Calculated properties

We ran r²SCAN+rVV10 on PrH2(111) deposited on RuSi(100) (remark: this method failed a lab check: work of separation) and found that its separation work is 2.70 J m⁻².

We ran r²SCAN with HSE06 band edges on Zr on InP(110) (remark: this method failed a lab check: a barrier's change between two contacts on one III–V crystal; this method failed a lab check: a barrier's change between two nitrides or other such compounds on Si or Ge) and found that its Schottky barrier height for electrons is 0.30 eV and its Schottky barrier height for holes is 1.04 eV.

When Pd3B(001) deposited on ZnTe(110) is calculated with r²SCAN+rVV10 (remark: this method failed a lab check: work of separation), the separation work is 1.35 J m⁻².

We ran r²SCAN+rVV10 on Mo3Al2C(100) deposited on 4H SiC(10-10) and found that its shortest interfacial contact distance is 1.56 Å and its interface dipole barrier is -0.52 eV.

We ran r²SCAN+rVV10 with HSE06 band edges on a film of Ca3Ti2O7(100) on CuBr(100) and found that its barrier height for holes going from Ca3Ti2O7 to CuBr is -1.82 eV and its barrier height for electrons going from CuBr to Ca3Ti2O7 is 0.02 eV.

When Si(110) covered by TaB is calculated with r²SCAN with HSE06 band edges (remark: this method failed its lab check), the Schottky barrier height for electrons is 0.50 eV and the Schottky barrier height for holes is 0.62 eV.

We ran r²SCAN+rVV10 with HSE06 band edges on TiN(001) bonded to ZrO2-terminated BaZrO3(001) and found that its Schottky barrier height for electrons is 0.93 eV.

When Ba3Bi/amorphous HfO2 is calculated with r2SCAN meta-GGA (remark: a learned potential made the glass), the work function of the metal surface exposed by separating the interface is 2.402 eV.

When Sm(0001) deposited on ZrSe3(001) is calculated with r²SCAN+rVV10, the shortest interfacial contact distance is 2.71 Å and the interface dipole barrier is -1.48 eV.

We ran r²SCAN with HSE06 band edges on Si(110) covered by GdSi2, with interfacial Cl (remark: this method failed its lab check; 4f levels left out) and found that its Schottky barrier height for electrons is 0.74 eV and its Schottky barrier height for holes is 0.38 eV.

We ran r²SCAN+rVV10 on Ir(111) bonded to PbF2(111) and found that its equilibrium interface separation deq is 2.11 Å.

When c-BN(110) covered by Cr3Ga is calculated with r2SCAN meta-GGA, the interfacial energy is 4.08 J m⁻².

When YPd3(100) deposited on Nb5Te4(110) is calculated with r²SCAN+rVV10, the separation work is 1.86 J m⁻², the shortest interfacial contact distance is 2.49 Å and the contact potential difference V_CPD is 0.88 eV.

We ran HSE06+SOC on a Mg0.625Zn0.375S/ZnTe0.3125Se0.6875 heterostructure (substrate: GaAs(001)) and found that its barrier height for electrons going from Mg0.625Zn0.375S to ZnTe0.3125Se0.6875 is -0.262 eV, its barrier height for holes going from Mg0.625Zn0.375S to ZnTe0.3125Se0.6875 is -1.755 eV, its calculated band gap of Mg0.625Zn0.375S is 3.852 eV and its calculated band gap of ZnTe0.3125Se0.6875 is 1.835 eV.

When R-3m PtTe(0001) on P3121 Te(10-10) is calculated with r²SCAN+rVV10, the shortest interfacial contact distance is 3.31 Å and the interface dipole barrier is 0.03 eV.

We ran r²SCAN+rVV10 with HSE06 band edges on a film of BaGeO3(001) on InGaAs2(001) [zincblende (100)] and found that its barrier height for holes going from BaGeO3 to InGaAs2 is -3.76 eV and its barrier height for electrons going from InGaAs2 to BaGeO3 is 1.19 eV.

We ran r2SCAN meta-GGA on GaAs(110) covered by Ti5Si3 and found that its interfacial energy is 0.84 J m⁻².

When an amorphous Zr0.7B0.3O1.35N0.34 gate dielectric on 4H-SiC is calculated with dielectric-dependent PBE0 (remark: a learned potential made the glass), the calculated Eg (insulator) is 4.655 eV.

We ran r2SCAN meta-GGA on CdTe(001) covered by Y3Ge5 and found that its interfacial energy is -0.17 J m⁻².

When amorphous Ga0.7Y0.3O1.5 on GaAs is calculated with r2SCAN meta-GGA (remark: a learned potential made the glass; this method failed its lab check), the dielectric layer mass density is 4.977 g cm⁻³ and the insulator ε∞ is 3.458.

When a film of InN(0001)A on BaSe3(100) is calculated with r²SCAN+rVV10 with HSE06 band edges, the barrier height for holes going from InN to BaSe3 is -0.20 eV and the barrier height for electrons going from BaSe3 to InN is -1.37 eV.

When an amorphous Nb0.9Hf0.1O2.45 gate dielectric on Ge7Sn is calculated with dielectric-dependent PBE0 (remark: a learned potential made the glass; this method failed its lab check), the calculated Eg (insulator) is 5.354 eV.

We ran r²SCAN+rVV10 on TaB2(0001) deposited on 4H SiC(0001)A and found that its shortest interfacial contact distance is 2.29 Å and its interface dipole barrier is 1.24 eV.

We ran r²SCAN+rVV10 on bilayer YGaI (remark: this method failed a lab check: normal stiffness) and found that its normal stiffness is 35.4 GPa/nm.